Calculated properties

Q: What does r2SCAN+U give for Ca3Mn2O6 [I4/mmm]?
A: The stiffness coefficient c11 is 291 GPa, the stiffness coefficient c12 is 117 GPa, the stiffness coefficient c13 is 64.4 GPa, the stiffness coefficient c33 is 203 GPa, the stiffness coefficient c44 is 67.9 GPa and the stiffness coefficient c66 is 105 GPa.